First-principles data

* Si₂H₆(ads) → 2 SiH₃(ads) on Mo(110) with 8.0 preadsorbed O atoms per nm², in-plane cell area 1.12 nm²: harmonic transition-state theory on optB88-vdW//rev-vdW-DF2 (remark: the same calculation in rev-vdW-DF2 missed its lab check on clean surfaces' barriers; the layer rearranges into a higher form than its reference, and a lower one may exist; an adsorbate has partly split; an adsorbed state may be short-lived; it may split as it lands) log10 kf(200 °C) in s⁻¹ 8.1, log10 kf(300 °C) in s⁻¹ 9.0, log10 kf(400 °C) in s⁻¹ 9.6
* clean Si0.75Ge0.25(001)-2×1, gain peak (mostly the symmetric Ge-H stretch of GeH3 bonded to Si) in the infrared difference spectrum (after less before, reacting groups only, field normal to the surface, 20 cm-1 line width) of the step GeH4(g) → GeH3* + H* (at the two atoms of one dimer (bare Si and bare Si)), in-plane cell area of 2.4 nm²: r²SCAN+rVV10 (remark: the product may have lower forms) harmonic normal-mode frequency 2108 cm^-1
* otherwise H-covered Si(001)-2×1, band of the symmetric Si-H stretch of SiH2 bonded to Cl and Si (one mode per cell) at the reacting site after the step SiH2Cl2(g) → SiH2Cl* + Cl* (at the two atoms of one dimer (bare Si and bare Si)), 2.4 nm² cell: rev-vdW-DF2 (remark: not checked against measurements; the product may have lower forms) per-cell infrared absorption intensity for light polarized normal to the surface 4.2 km/mol
* decomposition of surface-bound CH₃OH to surface-bound CH₃O and H on Rh(111) with 6.0 coadsorbed Cl atoms per nm², in-plane cell area 1.01 nm²: r²SCAN+rVV10//rev-vdW-DF2 (remark: the same calculation in rev-vdW-DF2 missed its lab check on clean surfaces' barriers; the slab's lower magnetic state isn't used) Ea from the adsorbed reactant 1.17 eV, reverse Ea relative to isolated adsorbed products 0.68 eV, transition-state energy referenced to the vapor-phase reactant 0.21 eV, transition-state energy relative to that on the clean surface, both referenced to the gas phase 0.18 eV
* SiCl₂CH₂CHCH₂ on the mixed cobalt/silicon-terminated CoSi₂ (110) surface: rev-vdW-DF2 (remark: this method missed its lab check) ΔEf [CH₄(g)/SiH₄(g)/HCl(g)/H₂(g) reference] -0.84 eV
* amorphous oxide of In and Zn in the atomic ratio 1:3, O atom (bonded to 1 In and 3 Zn at 1.94 to 2.24 Å), quenched sample no. 3, free of defects: LAK on r²SCAN geometries (remark: such values missed their lab check; a learned potential made the glass) ¹⁷O QCC (C_Q) -1.52 MHz
* amorphous In-Ga-Zn oxide (In:Ga:Zn = 1:4:1), O atom (neighbours Ga at 1.87 Å (which has 4 O), Ga at 1.95 Å (4 O), Ga at 2.14 Å (5 O), Ga at 2.30 Å (6 O); 3.93 Å from the defect) at an O vacancy holding one H (charge +1; as H on metal; the missing O was bonded to 1 In and 2 Ga; nearest metals Ga at 1.9 Å, In at 2.5 Å, Ga at 2.9 Å, Ga at 2.9 Å and Ga at 3.3 Å): r²SCAN ΔSCF (remark: not checked against measurements; a learned potential made the glass; without the cell's charged background, about 0.2 eV higher per unit of positive charge) oxygen 1s core-level binding energy minus its mean value in the film without defects 0.22 eV
* rhombohedral bismuth telluride, C substitutional on Bi: DD-RSH-CAM minimum C–Te interatomic distance in charge state 0 2.11 Å, off-center distance of the C dopant, charge state 0 1.25 Å, minimum C–Te interatomic distance in charge state -1 2.18 Å, off-center distance of the C dopant, charge state -1 0.84 Å
* amorphous InGaZnO₄ with 6.9 OH groups per square nanometer, reaction O-Si(OEt)3* + H2O → O-Si(OH)(OEt)2* + EtOH (co-reactant's ligand exchange; following O-H* + Si(OEt)4 → O-Si(OEt)3* + EtOH; the grafted Si is bonded to one O of the surface), A = 1.16 nm² per surface cell: ωB97M-V//r²SCAN+rVV10 (remark: r2SCAN+rVV10 missed its lab check on barriers; one patch of a glass that a learned potential made; the barrier may be largely the molecule's release from another site) transition-state energy relative to the adsorbed state 1.50 eV, ETS relative to separated reactants 0.57 eV, reverse barrier height with respect to the products in their adsorbed state 1.07 eV
* an O vacancy in amorphous Ga-Zn oxide (Ga:Zn = 1:1), 162-atom sample no. 6: DFT-r2SCAN (remark: a learned potential made the glass; not checked against measurements) long-range Em from the lowest-energy site in the +2 charge state 1.57 eV
* amorphous oxide of In and Ga in the atomic ratio 1:2, In atom (neighbours O at 2.13, 2.17, 2.18, 2.26, 2.26 and 2.38 Å; nearest metal Ga at 3.31 Å; 4.84 Å from the defect) at an O vacancy holding one H (charge 0; as H on metal; the missing O was bonded to 1 In and 2 Ga; nearest metals Ga at 1.6 Å, Ga at 1.7 Å, In at 2.9 Å, Ga at 3.1 Å and Ga at 3.2 Å): LAK on r²SCAN geometries (remark: a learned potential made the glass; this form is never the stable one in HSE06) s-projected atomic spin population (PAW sphere) 0.003 electrons, p-orbital spin population in the atom's PAW sphere 0.003 electrons, d-projected spin population within the atomic PAW sphere 0.001 electrons
* 4H-silicon carbide, complex of the H interstitial and an O substitutional on C, energetically preferred configuration in each charge state: DFT-r2SCAN (remark: not checked against measurements) lowest principal value of the elastic dipole tensor for q = -1, EF = E_VBM (positive = expansive) -6.9 eV, intermediate principal value of the elastic dipole tensor (positive = expansive) for charge state -1, Fermi level at the VBM 5.0 eV, P_max(q = -1, EF = E_VBM), largest eigenvalue of the elastic dipole tensor (positive = expansion) 23.8 eV